First-principles data

With r²SCAN, we obtain for a (10-10)-oriented slab of Ca3MnGa3Ge2 (thickness t ≈ 12 Å (ordered-cell indices), Mg substitution at the outermost Ca sites) a density of states within about 0.2 eV of the Fermi energy of 0.332 states/eV per atom, a DOS spin polarization near EF of -24.31 % and a maximum local spin moment of 3.826 μ_B.

With GGA-PBEsol, we obtain for a (100)-oriented surface of Pt4ZnAl3 (space group I4/mmm, tetragonal) (d_slab = 4.0 Å) (remark: doubtful) a density of states within about 0.2 eV of the Fermi energy of 0.492 states/eV per atom.

With GGA-PBEsol, we obtain for the (100) surface of V3W3Mo2 (space group Immm) (4.6 Å film) a density of states within about 0.2 eV of the Fermi energy of 1.052 states/eV per atom.

With r²SCAN, we obtain for the (100) surface of BaPdGeSi2 (space group I4mm) (8.8 Å film) (remark: doubtful) a density of states within about 0.2 eV of the Fermi energy of 0.366 states/eV per atom.

Calculations on ordered ScIn0.8Ga0.2 (space group P4/mmm, tetragonal) with LDA yield a density of states within about 0.2 eV of the Fermi energy of 0.913 states/eV per atom.

Calculations on a (110)-oriented surface of Au3Sn2Sb (space group C2/c, monoclinic) (d_slab = 13.1 Å) with r2SCAN+D3(BJ)-ATM (remark: doubtful) yield a density of states within about 0.2 eV of the Fermi energy of 0.422 states/eV per atom.

Calculations on a (100)-oriented surface of RhCoP (space group P4/nmm, tetragonal) (d_slab = 8.7 Å) with GGA-PBEsol yield a density of states within about 0.2 eV of the Fermi energy of 1.008 states/eV per atom.

Calculations on a (110)-oriented surface of CaY3Bi4 (space group P2/c, monoclinic) (d_slab = 11.2 Å) with r²SCAN (remark: doubtful) yield a density of states within about 0.2 eV of the Fermi energy of 0.625 states/eV per atom.

With WC, we obtain for a (001)-oriented surface of Ti3Ge (space group Cmcm, orthorhombic) (d_slab = 9.1 Å) a density of states within about 0.2 eV of the Fermi energy of 1.448 states/eV per atom.

With LDA (VWN), we obtain for MnAlTe4 (space group P2/m, monoclinic) a density of states within about 0.2 eV of the Fermi energy of 0.529 states/eV per atom, a DOS spin polarization near EF of 12.65 % and a maximum local spin moment of 3.016 μ_B.

Calculations on a (10-10)-oriented surface of Fe6Ge2P (space group P-62m, hexagonal) (d_slab = 21.8 Å) with r²SCAN yield a density of states within about 0.2 eV of the Fermi energy of 0.497 states/eV per atom, a DOS spin polarization near EF of -35.38 % and a maximum local spin moment of 2.883 μ_B.

Calculations on the (001) surface of rock-salt GaTe (space group Fm-3m) (14.5 Å film) with LDA yield a density of states within about 0.2 eV of the Fermi energy of 0.482 states/eV per atom.

Calculations on a (110)-oriented surface of Lu5Ir2 (space group C2/c, monoclinic) (d_slab = 11.6 Å) with BLYP yield a density of states within about 0.2 eV of the Fermi energy of 0.871 states/eV per atom.

Calculations on dhcp FeH (space group P63/mmc) with r²SCAN yield a density of states within about 0.2 eV of the Fermi energy of 0.468 states/eV per atom, a DOS spin polarization near EF of -64.37 % and a maximum local spin moment of 2.621 μ_B.

Calculations on TiNb (space group P4/mmm, tetragonal) with HSE12 yield a density of states within about 0.2 eV of the Fermi energy of 0.945 states/eV per atom and an average vF of 5.549 10⁵ m/s.

With LDA, we obtain for a (110)-oriented surface of CaMgAgGa (space group F-43m, cubic) (d_slab = 9.8 Å) (remark: doubtful) a density of states within about 0.2 eV of the Fermi energy of 0.393 states/eV per atom.

With r2SCAN+SOC, we obtain for a (11-20)-oriented surface of HfTa3C2As2 (space group P3m1, trigonal) (d_slab = 8.3 Å) a density of states within about 0.2 eV of the Fermi energy of 0.428 states/eV per atom.

With r²SCAN, we obtain for a (101)-oriented surface of BaSc2As2 (space group I4/mmm, tetragonal) (d_slab = 4.2 Å) a density of states within about 0.2 eV of the Fermi energy of 1.476 states/eV per atom.

With HISS, we obtain for a (11-20)-oriented surface of Sc4C2F (space group R-3m, rhombohedral) (d_slab = 4.9 Å) a density of states within about 0.2 eV of the Fermi energy of 0.298 states/eV per atom.

Calculations on a (100) film of TaGeSb (about 7 Å thick (on the ordered crystal's own axes), with V for the outermost Ta) with GGA-PBEsol yield a density of states within about 0.2 eV of the Fermi energy of 0.576 states/eV per atom, a DOS spin polarization near EF of -4.13 % and a maximum local spin moment of 1.473 μ_B.

Calculations on the (100) surface of Zr2MoGe2 (space group P4/mbm) (10.2 Å film) with rev-vdW-DF2 yield a density of states within about 0.2 eV of the Fermi energy of 0.859 states/eV per atom.

Calculations on the (100) surface of In2Sn5 (space group Immm) (5.0 Å film) with HSE (remark: doubtful) yield a density of states within about 0.2 eV of the Fermi energy of 0.507 states/eV per atom.

With r²SCAN, we obtain for the (11-20) surface of Ba2CaAu (space group R3m) (6.7 Å film) a density of states within about 0.2 eV of the Fermi energy of 1.244 states/eV per atom.

Calculations on a (110)-oriented surface of Nb3In (space group P4/mmm, tetragonal) (d_slab = 12.0 Å) with HSE yield a density of states within about 0.2 eV of the Fermi energy of 0.642 states/eV per atom.

Calculations on a (100)-oriented slab of YRu2GeSi (t ≈ 8 Å, outermost Ru atoms replaced with Co) with SOGGA yield a density of states within about 0.2 eV of the Fermi energy of 0.726 states/eV per atom, a DOS spin polarization near EF of -15.24 % and a maximum local spin moment of 0.819 μ_B.

With GGA-PBEsol, we obtain for CaRuRhAs2 (space group I-4m2, tetragonal) a density of states within about 0.2 eV of the Fermi energy of 0.393 states/eV per atom, a Hill-averaged shear modulus GH of 47.41 GPa, an E_VRH of 122.4 GPa, an elastic constant C11 of 206.5 GPa, an elastic constant C12 of 99.89 GPa and an elastic constant C13 of 65.90 GPa.

With WC, we obtain for a (100)-oriented surface of Ta2NbGe2 (space group P4/mbm, tetragonal) (d_slab = 10.2 Å) a density of states within about 0.2 eV of the Fermi energy of 0.604 states/eV per atom.

With BEEF-vdW, we obtain for a (10-10)-oriented surface of Sc3AgIn2 (space group P-3m1, trigonal) (d_slab = 12.8 Å) a density of states within about 0.2 eV of the Fermi energy of 1.021 states/eV per atom.

With HSE12, we obtain for a (110)-oriented surface of ordered LaIn0.5Ga0.5 (space group Fm-3m, cubic) (d_slab = 13.5 Å) a density of states within about 0.2 eV of the Fermi energy of 0.415 states/eV per atom.

With GGA-PBEsol, we obtain for a (001)-oriented surface of K2IrO4 (space group C2/m, monoclinic) (d_slab = 11.6 Å) a density of states within about 0.2 eV of the Fermi energy of 0.587 states/eV per atom, a DOS spin polarization near EF of 94.31 % and a maximum local spin moment of 0.359 μ_B.

With HSE12s, we obtain for a (101)-oriented surface of Mg5Ag4Cu (space group P4/mmm, tetragonal) (d_slab = 12.6 Å) (remark: doubtful) a density of states within about 0.2 eV of the Fermi energy of 0.274 states/eV per atom.

Calculations on a (001)-oriented surface of NbPtSi (space group Pnma, orthorhombic) (d_slab = 7.4 Å) with HSE yield a density of states within about 0.2 eV of the Fermi energy of 0.442 states/eV per atom.